Calculated properties

Task: estimate the HISS result for the V(O)–Y(Al) complex in sapphire (aluminium oxide) (spin magnetic moments of 1 and 0 μB in charge states -1 and -2, respectively) (remark: the spin is unsure; a lower electronic state was found; such values missed their lab check).
Answer: relaxation energy (charge -1, from the geometry of charge -2) 1.28 eV, Huang Rhys factor (charge -1, from the geometry of charge -2) 21, effective phonon energy (charge -1, along the -1/-2 configuration coordinate) 50 meV, relaxation energy (charge -2, from the geometry of charge -1) 1.25 eV, Huang Rhys factor (charge -2, from the geometry of charge -1) 20 and effective phonon energy (charge -2, along the -1/-2 configuration coordinate) 51 meV

Q: What does HISS give for the Sn(Si)–N(Si) complex in silicon (Si) (spin magnetic moments of 0 and 1 μB in charge states +1 and 0, respectively) (remark: such values missed their lab check)?
A: The relaxation energy (charge +1, from the geometry of charge 0) is 0.42 eV, the Huang Rhys factor (charge +1, from the geometry of charge 0) is 16, the effective phonon energy (charge +1, along the +1/0 configuration coordinate) is 26 meV, the relaxation energy (charge 0, from the geometry of charge +1) is 0.23 eV, the Huang Rhys factor (charge 0, from the geometry of charge +1) is 12 and the effective phonon energy (charge 0, along the +1/0 configuration coordinate) is 19 meV.

Q: What does HSE06 give for the Os(Mg) defect in magnesia (MgO) (spin magnetic moments of 1 and 0 μB in charge states +1 and 0, respectively) (remark: such values missed their lab check)?
A: The relaxation energy (charge +1, from the geometry of charge 0) is 1.17 eV, the Huang Rhys factor (charge +1, from the geometry of charge 0) is 14, the effective phonon energy (charge +1, along the +1/0 configuration coordinate) is 78 meV, the relaxation energy (charge 0, from the geometry of charge +1) is 1.20 eV, the Huang Rhys factor (charge 0, from the geometry of charge +1) is 15 and the effective phonon energy (charge 0, along the +1/0 configuration coordinate) is 76 meV.

Q: What does HISS give for a technetium-on-zinc substitution in zincite (zinc oxide) (spin-polarized, total moment 3 μB at charge state +2 and 4 μB at charge state +1, not the lowest-energy structure but a metastable one at charge state +2) (remark: such values missed their lab check)?
A: The relaxation energy (charge +2, from the geometry of charge +1) is 1.29 eV, the Huang Rhys factor (charge +2, from the geometry of charge +1) is 33, the effective phonon energy (charge +2, along the +2/+1 configuration coordinate) is 37 meV, the relaxation energy (charge +1, from the geometry of charge +2) is 1.36 eV, the Huang Rhys factor (charge +1, from the geometry of charge +2) is 35 and the effective phonon energy (charge +1, along the +2/+1 configuration coordinate) is 35 meV.

Q: What does DD-r2SCAN give for the Hg(Ge) defect in rutile germanium oxide (spin magnetic moments of 0 and 1 μB in charge states +2 and +1, respectively) (remark: such values missed their lab check)?
A: The relaxation energy (charge +2, from the geometry of charge +1) is 0.85 eV, the Huang Rhys factor (charge +2, from the geometry of charge +1) is 12, the effective phonon energy (charge +2, along the +2/+1 configuration coordinate) is 60 meV, the relaxation energy (charge +1, from the geometry of charge +2) is 0.96 eV, the Huang Rhys factor (charge +1, from the geometry of charge +2) is 14 and the effective phonon energy (charge +1, along the +2/+1 configuration coordinate) is 64 meV.

Q: What does DD-r2SCAN give for the Mn(Zr) defect in m-zirconium oxide (spin magnetic moments of 4 and 3 μB in charge states +1 and 0, respectively) (remark: the spin is unsure; from an extrapolated curve; such values missed their lab check)?
A: The relaxation energy (charge +1, from the geometry of charge 0) is 1.15 eV and the Huang Rhys factor (charge +1, from the geometry of charge 0) is 30.

Task: estimate the DD-r2SCAN result for the P(O) defect in monoclinic gallia (3-fold Ga-coordinated O site, mean distance 1.87 Å, total magnetic moment 1 μB for q = +2 and 0 μB for q = +1, metastable configuration for q = +2) (remark: one charge is never the lowest (negative U); such values missed their lab check).
Answer: relaxation energy (charge +2, from the geometry of charge +1) 1.09 eV, Huang Rhys factor (charge +2, from the geometry of charge +1) 28, effective phonon energy (charge +2, along the +2/+1 configuration coordinate) 32 meV, relaxation energy (charge +1, from the geometry of charge +2) 1.29 eV, Huang Rhys factor (charge +1, from the geometry of charge +2) 31 and effective phonon energy (charge +1, along the +2/+1 configuration coordinate) 36 meV

Q: What does DD-r2SCAN give for Zn on Y's site in cubic Y2O3 [Ia-3] (on the Y site with 6 O neighbours at a mean 2.28 Å, net spin 1 μB at charge -2 and 0 μB at charge -3) (remark: it has rearranged away from the named sites; one charge is never the lowest (negative U); such values missed their lab check)?
A: The relaxation energy (charge -2, from the geometry of charge -3) is 1.53 eV, the Huang Rhys factor (charge -2, from the geometry of charge -3) is 39, the effective phonon energy (charge -2, along the -2/-3 configuration coordinate) is 35 meV, the relaxation energy (charge -3, from the geometry of charge -2) is 1.39 eV, the Huang Rhys factor (charge -3, from the geometry of charge -2) is 44 and the effective phonon energy (charge -3, along the -2/-3 configuration coordinate) is 28 meV.

Q: What does HISS give for C on O's site next to La on Hf's site in monoclinic HfO2 [P21/c] (on the O site with 4 Hf neighbours at a mean 2.20 Å, net spin 0 μB at charge -1 and 1 μB at charge -2, in a metastable form at charge -2) (remark: a lower electronic state was found; such values missed their lab check)?
A: The relaxation energy (charge -1, from the geometry of charge -2) is 2.16 eV, the Huang Rhys factor (charge -1, from the geometry of charge -2) is 52, the effective phonon energy (charge -1, along the -1/-2 configuration coordinate) is 39 meV and the effective phonon energy (charge -2, along the -1/-2 configuration coordinate) is 29 meV.

Q: What does HSE06 give for the V(C)–F(C) complex in 4H-silicon carbide [P6_3mc] (on two quasi-cubic C lattice sites, total spin moment 0 μB in the +1 charge state and 1 μB in the 0 charge state, a metastable rather than ground state in the +1 charge state) (remark: such values missed their lab check)?
A: The relaxation energy (charge +1, from the geometry of charge 0) is 0.61 eV and the relaxation energy (charge 0, from the geometry of charge +1) is 0.53 eV.

Task: estimate the HSE06 result for Li on Si's site in zinc-blende GeSi [F-43m] (remark: may be too deep; unreliable, as a larger cell changes the relaxation energy greatly).
Answer: relaxation energy (hole capture at charge -2) 0.15 eV and mean phonon energy (hole capture at charge -2) 32 meV

Q: What does HSE06 give for O on N's site next to interstitial H in wurtzite GaN [P63mc] (net spin 1 μB at charge +1 and 0 μB at charge 0, in a metastable form at charge 0) (remark: one charge is never the lowest (negative U); the pair isn't bound at some charges; such values missed their lab check)?
A: The relaxation energy (charge +1, from the geometry of charge 0) is 1.00 eV, the Huang Rhys factor (charge +1, from the geometry of charge 0) is 23, the effective phonon energy (charge +1, along the +1/0 configuration coordinate) is 39 meV, the relaxation energy (charge 0, from the geometry of charge +1) is 0.59 eV, the Huang Rhys factor (charge 0, from the geometry of charge +1) is 16 and the effective phonon energy (charge 0, along the +1/0 configuration coordinate) is 31 meV.

Task: estimate the HISS result for a vacancy of Zn in zinc-blende ZnS [F-43m] (net spin 0 μB at charge 0 and 1 μB at charge -1) (remark: one charge is never the lowest (negative U); such values missed their lab check).
Answer: relaxation energy (charge -1, from the geometry of charge 0) 2.65 eV

Task: estimate the HISS result for the Ge(Si)–Al(Si) complex in α-quartz silicon dioxide (spin state with total moment 2 μB for defect charge +1 and 1 μB for defect charge 0, metastable form of the defect at charge +1) (remark: the pair isn't bound at some charges; from an extrapolated curve; such values missed their lab check).
Answer: relaxation energy (charge +1, from the geometry of charge 0) 1.26 eV and Huang Rhys factor (charge +1, from the geometry of charge 0) 27

Task: estimate the r2SCAN result for Ge on P's site in zinc-blende InP [F-43m] (net spin 1 μB at charge 0 and 0 μB at charge -1) (remark: from an extrapolated curve; such values missed their lab check).
Answer: relaxation energy (charge 0, from the geometry of charge -1) 0.07 eV and Huang Rhys factor (charge 0, from the geometry of charge -1) 4.3

Task: estimate the HSE06 result for Tc on Ti's site in tetragonal SrTiO3 [I4/mcm] (net spin 1 μB at charge +2 and 2 μB at charge +1) (remark: depends on the cell's size; may include a distortion of the host itself; such values missed their lab check).
Answer: relaxation energy (charge +2, from the geometry of charge +1) 0.91 eV, Huang Rhys factor (charge +2, from the geometry of charge +1) 18, effective phonon energy (charge +2, along the +2/+1 configuration coordinate) 40 meV, relaxation energy (charge +1, from the geometry of charge +2) 0.93 eV, Huang Rhys factor (charge +1, from the geometry of charge +2) 19 and effective phonon energy (charge +1, along the +2/+1 configuration coordinate) 41 meV

Q: What does HISS give for the H(i)–N(O) complex in bixbyite indium sesquioxide [Ia-3] (spin state with total moment 1 μB for defect charge +1 and 0 μB for defect charge 0, metastable form of the defect at charge +1) (remark: one charge is never the lowest (negative U); such values missed their lab check)?
A: The relaxation energy (charge +1, from the geometry of charge 0) is 0.96 eV, the Huang Rhys factor (charge +1, from the geometry of charge 0) is 29, the effective phonon energy (charge +1, along the +1/0 configuration coordinate) is 29 meV, the relaxation energy (charge 0, from the geometry of charge +1) is 1.20 eV, the Huang Rhys factor (charge 0, from the geometry of charge +1) is 32 and the effective phonon energy (charge 0, along the +1/0 configuration coordinate) is 34 meV.

Q: What does HSE06 give for Ge on Hf's site in HfZrO4 [Pc] (net spin 1 μB at charge +1 and 0 μB at charge 0) (remark: from an extrapolated curve; such values missed their lab check)?
A: The relaxation energy (charge +1, from the geometry of charge 0) is 1.17 eV and the Huang Rhys factor (charge +1, from the geometry of charge 0) is 37.

Q: What does HSE06 give for Ag on Zn's site in zinc-blende ZnSe [F-43m] (net spin 1 μB at charge 0 and 0 μB at charge -1) (remark: such values missed their lab check)?
A: The relaxation energy (charge 0, from the geometry of charge -1) is 0.15 eV, the Huang Rhys factor (charge 0, from the geometry of charge -1) is 9.0, the effective phonon energy (charge 0, along the 0/-1 configuration coordinate) is 12 meV, the relaxation energy (charge -1, from the geometry of charge 0) is 0.17 eV, the Huang Rhys factor (charge -1, from the geometry of charge 0) is 10 and the effective phonon energy (charge -1, along the 0/-1 configuration coordinate) is 14 meV.

Q: What does DD-RSH-CAM give for the Au(B) defect in cubic boron phosphide (remark: unreliable, as a larger cell changes the relaxation energy greatly)?
A: The relaxation energy (hole capture at charge -1) is 0.10 eV and the mean phonon energy (hole capture at charge -1) is 83 meV.

Q: What does HSE06 give for the Sn(Zn) defect in zinc telluride (ZnTe) (spin magnetic moments of 0 and 1 μB in charge states +2 and +1, respectively) (remark: such values missed their lab check)?
A: The relaxation energy (charge +2, from the geometry of charge +1) is 0.31 eV, the Huang Rhys factor (charge +2, from the geometry of charge +1) is 19, the effective phonon energy (charge +2, along the +2/+1 configuration coordinate) is 15 meV, the relaxation energy (charge +1, from the geometry of charge +2) is 0.34 eV, the Huang Rhys factor (charge +1, from the geometry of charge +2) is 22 and the effective phonon energy (charge +1, along the +2/+1 configuration coordinate) is 15 meV.

Q: What does DD-r2SCAN give for the V(Al)–Si(Al) complex in aluminum nitride (AlN) (spin magnetic moments of 2 and 1 μB in charge states 0 and -1, respectively) (remark: such values missed their lab check)?
A: The relaxation energy (charge 0, from the geometry of charge -1) is 0.79 eV, the Huang Rhys factor (charge 0, from the geometry of charge -1) is 12, the effective phonon energy (charge 0, along the 0/-1 configuration coordinate) is 58 meV, the relaxation energy (charge -1, from the geometry of charge 0) is 0.84 eV, the Huang Rhys factor (charge -1, from the geometry of charge 0) is 12 and the effective phonon energy (charge -1, along the 0/-1 configuration coordinate) is 62 meV.

Task: estimate the DD-r2SCAN result for the C(Si)–Al(Si) complex in β-silicon nitride (spin magnetic moments of 1 and 0 μB in charge states -2 and -3, respectively) (remark: the pair isn't bound at some charges; such values missed their lab check).
Answer: relaxation energy (charge -2, from the geometry of charge -3) 2.05 eV, Huang Rhys factor (charge -2, from the geometry of charge -3) 38, effective phonon energy (charge -2, along the -2/-3 configuration coordinate) 50 meV, relaxation energy (charge -3, from the geometry of charge -2) 1.98 eV, Huang Rhys factor (charge -3, from the geometry of charge -2) 22 and effective phonon energy (charge -3, along the -2/-3 configuration coordinate) 85 meV

Q: What does HSE06 give for the Rh(Ga) defect in gallium(III) arsenide (GaAs) (remark: unreliable, as a larger cell changes the relaxation energy greatly)?
A: The relaxation energy (hole capture at charge -1) is 0.21 eV.

Q: What does HISS give for the V(Zn)–Sn(In) complex in monoclinic IGZO (InGaZnO4) [P2/m] (cations ordered, In site, first shell of 6 O with mean distance 2.19 Å, m_tot = 1 μB at q = 0 and 0 μB at q = -1) (remark: one charge is never the lowest (negative U); such values missed their lab check)?
A: The relaxation energy (charge 0, from the geometry of charge -1) is 1.39 eV, the Huang Rhys factor (charge 0, from the geometry of charge -1) is 53, the effective phonon energy (charge 0, along the 0/-1 configuration coordinate) is 23 meV, the relaxation energy (charge -1, from the geometry of charge 0) is 1.61 eV, the Huang Rhys factor (charge -1, from the geometry of charge 0) is 46 and the effective phonon energy (charge -1, along the 0/-1 configuration coordinate) is 32 meV.